Calculated properties

## RbHf6N7 (space group P3m1)
r²SCAN results
bulk modulus: 199 GPa

## Sc2CoGe6 (space group Cmce)
r²SCAN results
bulk modulus: 105 GPa

## V-Tc-Al compound V3Tc2Al (space group Cmmm, orthorhombic)
r²SCAN results
bulk modulus: 198 GPa

## TlV3O8 (thallium vanadium oxide) (space group P21/m, monoclinic)
r²SCAN results
bulk modulus: 32 GPa

## Mn2Sc2SiO12 (space group P-1)
r2SCAN+rVV10 results
bulk modulus: 16 GPa

## LaBiO3 (space group P-43m)
r2SCAN+U results
bulk modulus: 65 GPa

## K2Na2TlHg2VS8 (space group P2, monoclinic)
r2SCAN+rVV10 results
bulk modulus: 23 GPa

## CoAl2O4 (cobalt aluminum oxide) (space group P4122, tetragonal)
r2SCAN+U+rVV10 results
bulk modulus: 225 GPa

## Co5Ga4Ge (cobalt gallium germanide) (space group C2/m, monoclinic)
r²SCAN results
bulk modulus: 186 GPa

## Ca8Ga15AlO32 (calcium gallium aluminum oxide) (space group Pm, monoclinic)
r²SCAN results
bulk modulus: 191 GPa

## RbW5ReAsTe7 (space group P1, triclinic)
r²SCAN results
bulk modulus: 43 GPa

## RbK2GaO(O2)2 (space group Cmc21)
r²SCAN results
bulk modulus: 43 GPa

## AcWO4Cl (space group P21/c, monoclinic)
r²SCAN results
bulk modulus: 65 GPa

## W3Ir2ZnC (space group Fd-3m)
GGA-PBEsol results
bulk modulus: 328 GPa

## RhIrGe2 (rhodium iridium germanide) (space group Pmn21, orthorhombic)
r²SCAN results
bulk modulus: 176 GPa

## MoFe6Sb4 (molybdenum iron antimonide) (space group I4mm, tetragonal)
r²SCAN results
bulk modulus: 76 GPa